Computed values

We ran MACE-MPA-0 (machine-learned potential) on PtNiSi2 in Pmn21, No. 31 (-0.8% biaxial strain in the (100) plane) and found that its strain-induced change in total energy is 0.993 meV/atom and its avg. in-plane stress (+ = tension) is -1.442 GPa. We ran DFT-PBE on MgPb2S2Se in Imm2 (+1.5% biaxial strain in the (100) plane, other dimensions held) and found that its strain-induced change in total energy is 3.844 meV/atom and its avg. in-plane stress (+ = tension) is 1.714 GPa. We ran DFT (LDA) on MnCoPdNi in Pmm2 (-3% biaxial strain in the (001) plane, other dimensions held) (remark: doubtful) and found that its strain-induced change in total energy is 20.39 meV/atom and its avg. in-plane stress (+ = tension) is -10.23 GPa. When Ta3N5 in Imm2, No. 44 (+3% biaxial strain in the (001) plane) is calculated with DFT-r2SCAN (remark: doubtful), the strain-induced change in total energy is 32.87 meV/atom. When TaSiC2 in P63mc, No. 186 (+3.6% biaxial strain in the (0001) plane, other dimensions held) is calculated with DFT-PBEsol (remark: doubtful), the strain-induced change in total energy is 44.99 meV/atom. When Ta2O5 in Cmmm (+2% biaxial strain in the (100) plane, other dimensions held) is calculated with RPBE, the strain-induced change in total energy is 18.10 meV/atom and the avg. in-plane stress (+ = tension) is 9.803 GPa. When BaPCl in Cc, No. 9 (-1% biaxial strain in the (001) plane) is calculated with DFT-PBEsol, the strain-induced change in total energy is 1.018 meV/atom and the avg. in-plane stress (+ = tension) is -0.510 GPa. When HfTiC2 in C2/m (+3.6% biaxial strain in the (100) plane) is calculated with DFT-r2SCAN (remark: doubtful), the strain-induced change in total energy is 46.97 meV/atom. When Pb3Sn3S5Se in Cm, No. 8 (-4.5% biaxial strain in the (001) plane, other dimensions held) is calculated with DFT (LDA) (remark: doubtful: the cells may differ in a second way, such as a distortion that only some of them made, so their differences needn't come from the stated change), the strain-induced change in total energy is 53.71 meV/atom. We ran PET-OMAD-S (machine-learned potential) on a sheet of W2Se3S (+1% biaxial strain in its plane) and found that its strain-induced change in total energy is 3.043 meV/atom and its mean normal membrane stress (tension positive) is 1.565 N/m. When Rb4Au7Sn2 in R-3m, No. 166 (+0.75% uniaxial strain along [0001]) is calculated with PET-OMat-S (machine-learned potential), the strain-induced change in total energy is 0.253 meV/atom and the uniaxial normal stress (compression negative) is 0.337 GPa. When NaGaSi2O6 clinopyroxene (+2.25% uniaxial strain along [100]) is calculated with DFT-PBE, the strain-induced change in total energy is 2.210 meV/atom and the uniaxial normal stress (compression negative) is 3.032 GPa. When Sc5In2N7 in I4/mmm, No. 139 (+1.5% uniaxial strain along [001], other dimensions held) is calculated with PET-OMat-S (machine-learned potential), the strain-induced change in total energy is 2.295 meV/atom and the uniaxial normal stress (compression negative) is 4.013 GPa. When Y2Sc2InN5 in I4mm, No. 107 (+2% biaxial strain in the (001) plane, other dimensions held) is calculated with DFT-PBE, the strain-induced change in total energy is 12.32 meV/atom and the avg. in-plane stress (+ = tension) is 6.883 GPa. We ran AM05 on MgYAuPb in F-43m, No. 216 (+2% biaxial strain in the (001) plane, other dimensions held) and found that its strain-induced change in total energy is 6.929 meV/atom and its avg. in-plane stress (+ = tension) is 2.560 GPa. We ran SevenNet-l3i5 (machine-learned potential) on PdPt3SiGe3 in Pm, No. 6 (+1.6% biaxial strain in the (010) plane) and found that its strain-induced change in total energy is 2.651 meV/atom and its avg. in-plane stress (+ = tension) is 1.629 GPa. When reidite (ZrSiO4) (-2% biaxial strain in the (100) plane) is calculated with rigid-ion Morse (force field), the strain-induced change in total energy is 12.99 meV/atom and the avg. in-plane stress (+ = tension) is -10.91 GPa. When TlGaPAs in Pmm2, No. 25 (-1% uniaxial strain along [001]) is calculated with DFT-PBEsol, the strain-induced change in total energy is 0.450 meV/atom and the uniaxial normal stress (compression negative) is -0.579 GPa. We ran PET-OMat-S (machine-learned potential) on Ga3Al3N5As in Cm (+2% biaxial strain in the (010) plane, other dimensions held) and found that its strain-induced change in total energy is 10.25 meV/atom and its avg. in-plane stress (+ = tension) is 6.218 GPa. When PbCdSnTe3 in Cm (+4.5% uniaxial strain along [100]) is calculated with PET-OMat-S (machine-learned potential), the strain-induced change in total energy is 3.434 meV/atom and the uniaxial normal stress (compression negative) is 0.758 GPa. We ran CHGNet 0.3.0 (machine-learned potential) on ordered Mg0.5Zn0.5O in R-3m, No. 166 (-3% uniaxial strain along [0001], other dimensions held) and found that its strain-induced change in total energy is 7.538 meV/atom and its uniaxial normal stress (compression negative) is -8.412 GPa. We ran DFT-PBEsol on ordered SnS1.5Se0.5 in Ima2, No. 46 (+1% biaxial strain in the (001) plane) and found that its strain-induced change in total energy is 1.172 meV/atom and its avg. in-plane stress (+ = tension) is 0.835 GPa. We ran rigid-ion Morse (force field) on ordered Mg0.25Zn0.75O in P3m1, No. 156 (-1% biaxial strain in the (11-20) plane) and found that its strain-induced change in total energy is 1.002 meV/atom and its avg. in-plane stress (+ = tension) is -1.317 GPa. We ran DFT-PBE on Rb4Pd3Ni3S8 in C2, No. 5 (+1% biaxial strain in the (001) plane) and found that its strain-induced change in total energy is 0.465 meV/atom and its avg. in-plane stress (+ = tension) is 0.298 GPa. We ran DFT-PBE on KBiTe2 in R-3m (+1.6% biaxial strain in the (0001) plane) and found that its strain-induced change in total energy is 2.773 meV/atom and its avg. in-plane stress (+ = tension) is 0.718 GPa. We ran rev-vdW-DF2 on Zn3In2S6 in P3m1, No. 156 (+2.25% uniaxial strain along [1-100]) and found that its strain-induced change in total energy is 2.305 meV/atom and its uniaxial normal stress (compression negative) is 1.632 GPa. We ran EAM (force field) on Fe3CoNi8 in Pmmm, No. 47 (-2.25% biaxial strain in the (100) plane) and found that its strain-induced change in total energy is 6.083 meV/atom and its avg. in-plane stress (+ = tension) is -4.155 GPa. When wurtzite AlAs (-2.4% uniaxial strain along [11-20]) is calculated with r2SCAN+D4, the strain-induced change in total energy is 5.109 meV/atom and the uniaxial normal stress (compression negative) is -3.036 GPa. When hexagonal GaN (+1% biaxial strain in the (0001) plane, other dimensions held) is calculated with PET-OMAD-S (machine-learned potential), the strain-induced change in total energy is 3.175 meV/atom and the avg. in-plane stress (+ = tension) is 4.335 GPa. We ran MACE-MPA-0 (machine-learned potential) on defect chalcopyrite HgGa2S4 in I-4 (+1.5% biaxial strain in the (001) plane) and found that its strain-induced change in total energy is 1.353 meV/atom and its avg. in-plane stress (+ = tension) is 0.585 GPa. We ran MACE-MPA-0 (machine-learned potential) on Ta2AsP in Imm2 (+0.8% biaxial strain in the (100) plane) and found that its strain-induced change in total energy is 2.358 meV/atom and its avg. in-plane stress (+ = tension) is 2.821 GPa. When Mg2SiO4 in P-3m1, No. 164 (+3% biaxial strain in the (10-10) plane, other dimensions held) is calculated with DFT-PBEsol, the strain-induced change in total energy is 17.45 meV/atom and the avg. in-plane stress (+ = tension) is 8.269 GPa.